DFT results

LuTaO₄ (Pc, no. 7) / GGA-PBE / ΔEf: -3.3 eV atom⁻¹
CdS (P63mc) / DFT-LDA / electron effective mass: 0.08 m₀ [experiment: CdS (phase not stated): electron mass = 0.2 m_e (isotropic)]
A-site-ordered spinel CuInCr₄S₈ / MACE-MPA-0 (machine-learned potential) / lowest zone-center optical phonon frequency (negative if imaginary): 96.40 cm^-1
PbNiCo₂O₄ (P2/m, no. 10) / GGA-PBE / cell volume per atom: 11 Å³ per atom
ordered ZnSe₀.₅Te₀.₅ (R3m, no. 160) / GW (G0W0 from PBE) / theoretical Eg: 1.3 eV [experiment: ZnSe0.5Te0.5 (alloy, F-43m): band gap = 2.12 eV]
Pb4SSe3 (I4/mmm), +0.75% uniaxial strain along [001] / PET-OMAD-S (machine-learned potential) / energy relative to the unstrained structure: 0.568 meV per atom / uniaxial stress (tension positive): 0.872 GPa
CrPtAs (P6̄2m, no. 189), at the lattice parameters of CrNiAs / DFT-LDA / magnetic moment: 0.9 μB per atom
AsI₃ (P3̄1m, no. 162) / DFT-LDA / isotropic shear modulus μ (Hill approximation): 6.50 GPa / E_Hill: 16.85 GPa / elastic stiffness c11: 38.66 GPa / elastic stiffness c12: 10.07 GPa / elastic stiffness c13: 3.80 GPa
BSb (P6̄m2, no. 187) / rev-vdW-DF2 / isotropic shear modulus μ (Hill approximation): 29.17 GPa / E_Hill: 72.87 GPa / elastic stiffness c11: 250.1 GPa / elastic stiffness c12: 84.09 GPa / elastic stiffness c13: 0.50 GPa / elastic stiffness c33: 22.23 GPa
HfV₄S₅Se₅ (P3m1, no. 156), under 4 GPa pressure / rSCAN / magnetic moment: 0.3 μB per atom
In2AlAs2Sb (P3m1) / GGA-PBEsol / ΔEf: -0.2 eV atom⁻¹
VCrH (Cm, no. 8), (001)-plane biaxial strain: +4.5% / WC / theoretical Eg: 0.0 eV